DFT results

Within ωB97X-D3(BJ), an intermediate of the gas-phase ligand exchange Cu(Me-amd) + AlCl3 → CuCl + Al(Me-amd)Cl2 (singlet, with both the old and the new bonds; Me-amd: N,N'-dimethylacetamidinate) is found to have an Al–N separation for the bond created by the reaction of 1.88 Å and a MBO(Al–N) for the bond formed during the reaction of 0.83. the first transition state in the aqueous cleavage of the Al-N bond of [Al(OH)3-NH2]⁻ (a cluster model of AlN in an alkali) by F⁻ (3 further explicit waters, etchant at 1 mol/L, a path on which the metal first binds the new group; at this point: Al-F forms) was studied in B3LYP-D4/C-PCM (remark: continuum solvation is poor at so high a charge), where its interatomic distance r(Al-N) for the bond to the departing group equals 2.078 Å, its imaginary-mode frequency νi (magnitude) equals 144 cm⁻¹, its Al-F distance (forming bond) equals 2.406 Å and its angle between the forming bond and the leaving-group bond equals 79 °. Within B3LYP-D4/C-PCM, the second transition state in the aqueous cleavage of the Al-N bond of Al(OH)2(H2O)-NHAl(OH)2(H2O) (a cluster model of AlN) by HF2⁻ with NH4⁺ (3 further explicit waters, etchant at 1 mol/L, its parts already together, a path on which the metal first binds the new group; at this point: Al-F forms) is found to have an interatomic distance r(Al-N) for the bond to the departing group of 1.968 Å, an imaginary-mode frequency νi (magnitude) of 112 cm⁻¹, an Al-F distance (forming bond) of 2.696 Å and an angle between the forming bond and the leaving-group bond of 78 °. Within ωB97X-D3(BJ), the reactant complex of the gas-phase ligand exchange SiH3N(CH3)2 + AlH(CH3)2 → SiH4 + Al(N(CH3)2)(CH3)2 (S = 0) is found to have an Al–N separation for the bond created by the reaction of 2.06 Å and a MBO(Al–N) for the bond formed during the reaction of 0.44. Within B3LYP-D4/C-PCM, TS2 (Al(OH)₂(H₂O)-NHAl(OH)₂(H₂O) + H₃PO₄, Al–N cleavage, AlN cluster model, aq.) (3 further explicit waters, etchant at 1 mol/L, a path on which the metal first binds the new group; at this point: Al-N breaks) is found to have an interatomic distance r(Al-N) for the bond to the departing group of 3.097 Å and an imaginary-mode frequency νi (magnitude) of 94 cm⁻¹. Within B3LYP-D4/C-PCM, the first transition state in the aqueous cleavage of the Al-N bond of [Al(OH)3-NH2]⁻ (a cluster model of AlN in an alkali) by H2O2 (keeping its O-O bond) (3 further explicit waters, etchant at 1 mol/L, a path on which the metal first binds the new group; at this point: Al-O forms) is found to have an interatomic distance r(Al-N) for the bond to the departing group of 1.976 Å, an imaginary-mode frequency νi (magnitude) of 102 cm⁻¹, an Al-O distance (forming bond) of 2.967 Å and an angle between the forming bond and the leaving-group bond of 176 °. Within B3LYP-D4/C-PCM, the intermediate in the aqueous cleavage of the Al-N bond of [Al(OH)3-NH2]⁻ (a cluster model of AlN in an alkali) by H2O2 (keeping its O-O bond) (3 further explicit waters, etchant at 1 mol/L, a path on which the metal first binds the new group; at this point: with the bond whole and a new group other than water on the metal) is found to have an interatomic distance r(Al-N) for the bond to the departing group of 2.067 Å. Within B3LYP-D4/C-PCM, the second transition state in the aqueous cleavage of the Al-N bond of [Al(OH)3-NH2]⁻ (a cluster model of AlN in an alkali) by HCl (3 further explicit waters, etchant at 1 mol/L, its parts already together, a path on which the metal first binds the new group; at this point: Al-N breaks) is found to have an interatomic distance r(Al-N) for the bond to the departing group of 2.790 Å and an imaginary-mode frequency νi (magnitude) of 126 cm⁻¹. the second transition state in the aqueous cleavage of the Al-N bond of [Al(OH)3-NH2]⁻ (a cluster model of AlN in an alkali) by H3PO4 (3 further explicit waters, etchant at 1 mol/L, a path on which the metal first binds the new group; at this point: Al-N breaks) was studied in B3LYP-D4/C-PCM, where its interatomic distance r(Al-N) for the bond to the departing group equals 3.109 Å and its imaginary-mode frequency νi (magnitude) equals 110 cm⁻¹. Within ωB97X-D3(BJ), the gas-phase protolysis AlCl3 + N2H4 → Al(NH2NH)Cl2 + HCl is found to have an Al-N bond length in the first product (bond formed by the reaction) of 1.80 Å, an Al–N Mayer bond order in the first product (new bond) of 1.52, a Hirshfeld charge of Al in the first product of 0.49 e, an interatomic distance R(H-Cl) of the newly created bond in the second product of 1.28 Å and a H-Cl Mayer BO (bond formed, product 2) of 0.99. Within B3LYP-D4/C-PCM, the TS3 structure on the aqueous-phase pathway for Al–N scission of Al(OH)₂(H₂O)-NHAl(OH)₂(H₂O) (a molecular model of AlN) by the HF₂⁻ anion (3 further explicit waters, etchant at 1 mol/L, a path on which the metal first binds the new group; at this point: Al-N breaks) is found to have an interatomic distance r(Al-N) for the bond to the departing group of 3.075 Å and an imaginary-mode frequency νi (magnitude) of 91 cm⁻¹. Within ωB97X-D3(BJ), the gas-phase protolysis AlH(CH3)2 + N2H4 → AlH(NH2NH)(CH3) + CH4 is found to have an Al-N bond length in the first product (bond formed by the reaction) of 1.84 Å, an Al–N Mayer bond order in the first product (new bond) of 1.38, a Hirshfeld charge of Al in the first product of 0.47 e, an interatomic distance R(H-C) of the newly created bond in the second product of 1.10 Å and a H-C Mayer BO (bond formed, product 2) of 1.00. the intermediate in the aqueous cleavage of the Al-N bond of Al(OH)2(H2O)-NHAl(OH)2(H2O) (a cluster model of AlN) by NH3 (3 further explicit waters, etchant at 1 mol/L, a path on which the metal first binds the new group; at this point: with the bond whole and a new group other than water on the metal) was studied in B3LYP-D4/C-PCM, where its interatomic distance r(Al-N) for the bond to the departing group equals 1.946 Å. Within ωB97X-D3(BJ), gaseous Al(NEtMe)3⁻ (doublet, anion of: tris(ethylmethylamido)aluminium) (remark: the ion is at best metastable) is found to have a distance from central Al to ligand N of 1.853 Å, a narrowest N–Al–N angle of 106 ° and a largest N–Al–N bond angle of 111 °. Within ωB97X-D3(BJ), an intermediate of the gas-phase ligand exchange Ti(N(CH3)2)4 + AlH(CH3)2 → TiH(N(CH3)2)3 + Al(N(CH3)2)(CH3)2 (singlet, with both the old and the new bonds) is found to have an Al–N separation for the bond created by the reaction of 1.93 Å and a MBO(Al–N) for the bond formed during the reaction of 0.57. the transition state in the aqueous cleavage of the Al-N bond of Al(OH)2(H2O)-NHAl(OH)2(H2O) (a cluster model of AlN) by water (helped by NH3) (3 further explicit waters, etchant at 1 mol/L, hydrolysis; at this point: Al-N breaks and H transfer) was studied in B3LYP-D4/C-PCM, where its interatomic distance r(Al-N) for the bond to the departing group equals 2.803 Å and its imaginary-mode frequency νi (magnitude) equals 109 cm⁻¹. the reactant complex of the gas-phase ligand exchange Nb((CH3)3CN)(N(CH3)2)3 + AlCl3 → Nb((CH3)3CN)(N(CH3)2)2Cl + Al(N(CH3)2)Cl2 (S = 0) was studied in ωB97X-D3(BJ), where its Al–N separation for the bond created by the reaction equals 1.90 Å and its MBO(Al–N) for the bond formed during the reaction equals 0.70. gaseous Al(NCO)3⁻ (doublet, anion of: tris(isocyanato)aluminium) was studied in ωB97X-D3(BJ), where its distance from central Al to ligand N equals 1.846 Å and its angle subtended at Al by two N atoms equals 107 °. the transition state of the gas-phase ligand exchange Cu(iPr-amd) + AlCl3 → CuCl + Al(iPr-amd)Cl2 (singlet path, step 2 of 2; iPr-amd: N,N'-diisopropylacetamidinate) was studied in ωB97X-D3(BJ), where its Al–N separation for the bond created by the reaction equals 1.87 Å and its MBO(Al–N) for the bond formed during the reaction equals 1.18. the gas-phase ligand exchange Al(N(CH3)2)3 + Al(CH3)3 → Al(N(CH3)2)2(CH3) + Al(N(CH3)2)(CH3)2 was studied in ωB97X-D3(BJ), where its reacting Al-N bond length in reactant 1 equals 1.78 Å, its MBO of the reacting Al–N bond in reactant 1 equals 1.11, its Al Hirshfeld charge (first reactant) equals 0.58 e, its r(Al-C) for the reacting bond of reactant 2 equals 1.96 Å, its Al–C Mayer bond order in the second reactant (reacting bond) equals 1.05 and its Hirshfeld partial charge on the Al atom of the second reactant equals 0.59 e. Within B3LYP-D4/C-PCM, the second transition state for Al–N bond breaking in AlN wet etching by aqueous HF with H₃O⁺ (cluster model Al(OH)₂(H₂O)-NHAl(OH)₂(H₂O)) (3 further explicit waters, etchant at 1 mol/L, its parts already together, a path on which the metal first binds the new group; at this point: Al-N breaks and H transfer) is found to have an interatomic distance r(Al-N) for the bond to the departing group of 2.890 Å and an imaginary-mode frequency νi (magnitude) of 182 cm⁻¹. the first transition state in the aqueous cleavage of the Al-N bond of Al(OH)2(H2O)-NHAl(OH)2(H2O) (a cluster model of AlN) by F⁻ (3 further explicit waters, etchant at 1 mol/L, a path on which the metal first binds the new group; at this point: Al-F forms and 2 H transfers) was studied in B3LYP-D4/C-PCM, where its interatomic distance r(Al-N) for the bond to the departing group equals 1.938 Å, its imaginary-mode frequency νi (magnitude) equals 202 cm⁻¹, its Al-F distance (forming bond) equals 2.315 Å and its angle between the forming bond and the leaving-group bond equals 80 °. Within PBE0-D3(BJ), gaseous AlH(N(CH3)2)2 is found to have a r(Al–N) between the central atom and the ligand of 1.776 Å, a r(Al–H) between the central atom and the ligand of 1.579 Å, an intrinsic atomic orbital (IAO) charge on the central Al of 1.00 e and a Bader charge of the central Al atom of 2.35 e. Within ωB97X-D3(BJ), an intermediate of the gas-phase ligand exchange Ti(N(CH3)2)4 + AlH3 → TiH(N(CH3)2)3 + AlH2(N(CH3)2) (singlet, with both the old and the new bonds) is found to have an Al–N separation for the bond created by the reaction of 1.92 Å and a MBO(Al–N) for the bond formed during the reaction of 0.64. the first transition state in the aqueous cleavage of the Al-N bond of Al(OH)2(H2O)-NHAl(OH)2(H2O) (a cluster model of AlN) by Cl⁻ (3 further explicit waters, etchant at 1 mol/L, a path on which the metal first binds the new group; at this point: Al-Cl forms) was studied in B3LYP-D4/C-PCM, where its interatomic distance r(Al-N) for the bond to the departing group equals 1.913 Å, its imaginary-mode frequency νi (magnitude) equals 70 cm⁻¹, its Al-Cl distance (forming bond) equals 2.871 Å and its angle between the forming bond and the leaving-group bond equals 83 °. gaseous Al(NMe2)2⁻ (singlet, anion of: bis(dimethylamido)aluminium) was studied in ωB97X-D3(BJ), where its distance from central Al to ligand N equals 1.888 Å and its angle subtended at Al by two N atoms equals 100 °. the gas-phase ligand exchange Nb((CH3)3CN)(N(CH3)2)3 + Al(CH3)3 → Nb((CH3)3CN)(N(CH3)2)2(CH3) + Al(N(CH3)2)(CH3)2 was studied in ωB97X-D3(BJ), where its interatomic distance R(Al-N) of the newly created bond in the second product equals 1.78 Å, its Al-N Mayer BO (bond formed, product 2) equals 1.14 and its Hirshfeld (stockholder) charge on the second product's Al atom equals 0.57 e. Within PBE0-D3(BJ), gaseous AlH3(N(CH3)3) is found to have a r(Al–N) between the central atom and the ligand of 2.051 Å, a r(Al–H) between the central atom and the ligand of 1.605 Å, an intrinsic atomic orbital (IAO) charge on the central Al of 0.51 e and a Bader charge of the central Al atom of 2.27 e. Within B3LYP-D4/C-PCM, the intermediate in the aqueous cleavage of the Al-N bond of [Al(OH)3-NH2]⁻ (a cluster model of AlN in an alkali) by HF (3 further explicit waters, etchant at 1 mol/L, a path on which the metal first binds the new group; at this point: with the bond whole and a new group other than water on the metal) is found to have an interatomic distance r(Al-N) for the bond to the departing group of 2.081 Å, a length of the new Al-F bond of 1.806 Å and an angle θ between the newly formed bond and the bond to the leaving group (LG) of 179 °. the intermediate in the aqueous cleavage of the Al-N bond of [Al(OH)3-NH2]⁻ (a cluster model of AlN in an alkali) by HF with H3O⁺ (3 further explicit waters, etchant at 1 mol/L, its parts already together, a path on which the metal first binds the new group; at this point: with the bond whole and a new group other than water on the metal) was studied in B3LYP-D4/C-PCM, where its interatomic distance r(Al-N) for the bond to the departing group equals 2.055 Å, its length of the new Al-F bond equals 1.740 Å and its angle θ between the newly formed bond and the bond to the leaving group (LG) equals 89 °. the product complex of the gas-phase ligand exchange Ru(Me-amd)2(CO)2 + Al(CH3)3 → Ru(Me-amd)(CH3)(CO)2 + Al(Me-amd)(CH3)2 (singlet; Me-amd: N,N'-dimethylacetamidinate) was studied in ωB97X-D3(BJ), where its Al–N separation for the bond created by the reaction equals 1.97 Å and its MBO(Al–N) for the bond formed during the reaction equals 0.54. Within ωB97X-D3(BJ), gaseous Al(NEtMe)2⁺ (singlet, cation of: bis(ethylmethylamido)aluminium) is found to have a distance from central Al to ligand N of 1.732 Å and an angle subtended at Al by two N atoms of 180 °.